Simulation summary

DFT (PBEsol) predicts that zirconium monogermanide (No. 63) has an electrical resistivity of a square nanowire 8 nm wide at 300 K of 43.2 uOhm cm. DFT (PBEsol) predicts that BaCo2Ga9 (No. 191) has an electrical resistivity of a square nanowire 8 nm wide at 300 K of 35.8 uOhm cm. DFT (PBEsol) predicts that LaRuBH (No. 129) has an electrical resistivity of a square nanowire 8 nm wide at 300 K of 120.0 uOhm cm. DFT (PBEsol) predicts that Li3In (No. 123) has an electrical resistivity of a square nanowire 8 nm wide at 300 K of 20.4 uOhm cm. DFT (PBEsol) gives LiPt2Cu (Pmm2) an electrical resistivity of a square nanowire 8 nm wide at 300 K of 8.1 uOhm cm. DFT (PBEsol) gives KNaGa2Al2 (P4mm) an electrical resistivity of a square nanowire 8 nm wide at 300 K of 45.2 uOhm cm. DFT (PBEsol) gives ScAsTe (No. 129) an electrical resistivity of a square nanowire 8 nm wide at 300 K of 42.5 uOhm cm. DFT (PBEsol) gives ZrTa2C2 (No. 166) an electrical resistivity of a square nanowire 8 nm wide at 300 K of 40.5 uOhm cm. DFT (PBEsol) gives TaMoN (No. 129) an electrical resistivity of a square nanowire 8 nm wide at 300 K of 22.7 uOhm cm. DFT (PBEsol) predicts that La3GaN (No. 167) has an electrical resistivity of a square nanowire 8 nm wide at 300 K of 76.8 uOhm cm. DFT (PBEsol) gives ThCoIn5 (No. 123) an electrical resistivity of a square nanowire 8 nm wide at 300 K of 25.5 uOhm cm. DFT (PBEsol) predicts that SrMg2Pd2 (I4/mmm) has an electrical resistivity of a square nanowire 8 nm wide at 300 K of 17.2 uOhm cm. DFT (PBEsol) predicts that ThAs (Fm-3m) has an electrical resistivity of a square nanowire 8 nm wide at 300 K of 23.4 uOhm cm. DFT (PBEsol) predicts that LiSr2Pt2 (No. 71) has an electrical resistivity of a square nanowire 8 nm wide at 300 K of 15.4 uOhm cm. DFT (PBEsol) predicts that NiAs-type nickel monoantimonide has an electrical resistivity of a square nanowire 8 nm wide at 300 K of 21.0 uOhm cm. DFT (PBEsol) gives ThPt2 (No. 139) an electrical resistivity of a square nanowire 8 nm wide at 300 K of 18.5 uOhm cm.